Calculated properties

Task: estimate the r2SCAN result for Rb4SnO4 (P-1).
Answer: Fröhlich polaron constant α of conduction electrons 3.17, e⁻ polaron binding energy 110 meV, effective mass of the electron polaron 0.82 mₑ and mean energy of the longitudinal polar phonons 33 meV